Within rigid-ion Morse (force field), a two-dimensional crystal of nickelous oxide (+1.2% uniaxial strain in its plane, at right angles to a shortest lattice vector) is found to have an energy relative to the unstrained cell of 1.824 meV/atom and a uniaxial stress, positive in tension of 1.187 N/m.
Within PET-OMat-S (machine-learned potential), CoIrSi₂ in P2₁, #4 (+2% uniaxial strain along [100], other dimensions held) is found to have an energy relative to the unstrained cell of 4.685 meV/atom and a uniaxial stress, positive in tension of 5.848 GPa.
Within PET-OMAD-S (machine-learned potential), ordered Sc₀.₂₅Ga₀.₅Al₀.₂₅N in P4̄2m, #111 (+1% biaxial strain in the (001) plane) is found to have an energy relative to the unstrained cell of 1.569 meV/atom and a mean in-plane stress, positive in tension of 2.057 GPa.
Ti₂ZrBa₃O₉ in Cmmm, #65 (-3% uniaxial strain along [100]) was studied in rigid-ion Morse (force field), where its energy relative to the unstrained cell equals 10.42 meV/atom and its uniaxial stress, positive in tension equals -8.416 GPa.
Within PET-OMat-S (machine-learned potential), WN in P63mc (-2.4% biaxial strain in the (10-10) plane) is found to have an energy relative to the unstrained cell of 18.95 meV/atom and a mean in-plane stress, positive in tension of -9.271 GPa.
A two-dimensional crystal of WSeTe (+2.4% biaxial strain in its plane) was studied in DFT-LDA, where its energy relative to the unstrained cell equals 14.55 meV/atom and its mean in-plane stress, positive in tension equals 2.994 N/m.
ScGe2SbTe5 in P3m1 (+1.6% uniaxial strain along [1-100], other dimensions held) was studied in rev-vdW-DF2, where its energy relative to the unstrained cell equals 1.731 meV/atom and its uniaxial stress, positive in tension equals 1.231 GPa.
Within DFT-LDA, zirconium trisulphide in P2₁/m, #11 (-1% biaxial strain in the (001) plane) is found to have an energy relative to the unstrained cell of 2.013 meV/atom and a mean in-plane stress, positive in tension of -1.691 GPa.
ordered PbS₀.₇₅Se₀.₂₅ in R3̄m, #166 (-2.4% uniaxial strain along [0001]) was studied in GGA-PBEsol, where its energy relative to the unstrained cell equals 2.381 meV/atom and its uniaxial stress, positive in tension equals -1.139 GPa.
Hf₂PbBaO₆ in P4/mmm, #123 (+1.6% biaxial strain in the (001) plane, other dimensions held) was studied in GGA-PBEsol, where its energy relative to the unstrained cell equals 8.877 meV/atom and its mean in-plane stress, positive in tension equals 6.392 GPa.
Within GGA-PBE, Al2AsSb in R3m (+6.75% shear strain between [1-100] and [0001]) is found to have an energy relative to the unstrained cell of 10.66 meV/atom and a shear stress of 1.848 GPa.
A two-dimensional crystal of ordered Sn₀.₅Ge₀.₅Se₀.₅Te₀.₅ (+1.6% uniaxial strain in its plane, at right angles to a shortest lattice vector) was studied in DFT-LDA, where its energy relative to the unstrained cell equals 0.610 meV/atom and its uniaxial stress, positive in tension equals 0.290 N/m.
wurtzite indium monophosphide in P6₃mc, #186 (-2% biaxial strain in the (0001) plane) was studied in GFN1-xTB (tight binding), where its energy relative to the unstrained cell equals 8.540 meV/atom and its mean in-plane stress, positive in tension equals -2.615 GPa.
Within DFT-LDA, ordered CuGa₀.₅Al₀.₅O₂ in P3̄m1, #164 (+0.5% uniaxial strain along [11-20]) is found to have an energy relative to the unstrained cell of 0.194 meV/atom and a uniaxial stress, positive in tension of 1.210 GPa.
AgAsO₃ in C2/c, #15 (+5.4% shear strain between [100] and [010]) was studied in PBE+D4 (remark: doubtful: it includes the strain energy of another functional's geometry), where its energy relative to the unstrained cell equals 0.743 meV/atom.
Within GGA-PBE, ordered AlP₀.₅As₀.₂₅Sb₀.₂₅ in Pmm2, #25 (+1% uniaxial strain along [100]) is found to have an energy relative to the unstrained cell of 0.742 meV/atom and a uniaxial stress, positive in tension of 1.031 GPa.
Within DFT-LDA, CuHFCl in R3m (+1% biaxial strain in the (0001) plane) is found to have an energy relative to the unstrained cell of 0.963 meV/atom and a mean in-plane stress, positive in tension of 0.995 GPa.
ditantalum pentoxide in Pmmn, #59 (-1% biaxial strain in the (100) plane) was studied in GGA-PBE, where its energy relative to the unstrained cell equals 3.407 meV/atom and its mean in-plane stress, positive in tension equals -3.868 GPa.
Within MEAM (force field), PtCu4 in R-3m (+1.5% biaxial strain in the (0001) plane, other dimensions held) is found to have an energy relative to the unstrained cell of 6.889 meV/atom and a mean in-plane stress, positive in tension of 5.506 GPa.
A sheet of MoTe2 (-0.75% uniaxial strain in its plane, at right angles to a shortest lattice vector) was studied in GGA-PBE, where its energy relative to the unstrained cell equals 0.292 meV/atom and its uniaxial stress, positive in tension equals -0.534 N/m.
ordered ZnS₀.₈Se₀.₂ in R3m, #160 (-1% uniaxial strain along [0001]) was studied in GGA-PBEsol, where its energy relative to the unstrained cell equals 0.799 meV/atom and its uniaxial stress, positive in tension equals -1.165 GPa.
Within PET-OMAD-S (machine-learned potential), ordered PtSi₀.₂₅Ge₀.₇₅ in Pm, #6 (+3% biaxial strain in the (100) plane) is found to have an energy relative to the unstrained cell of 12.58 meV/atom and a mean in-plane stress, positive in tension of 4.192 GPa.
Within MACE-MPA-0 (machine-learned potential), A15 Mo3Pt in Pm-3n (-1.6% uniaxial strain along [111]) is found to have an energy relative to the unstrained cell of 1.880 meV/atom and a uniaxial stress, positive in tension of -2.402 GPa.
Zn₄MgCaAs₄ in P2/m, #10 (-3.6% biaxial strain in the (001) plane) was studied in PBEsol+D3(BJ), where its energy relative to the unstrained cell equals 21.65 meV/atom and its mean in-plane stress, positive in tension equals -5.324 GPa.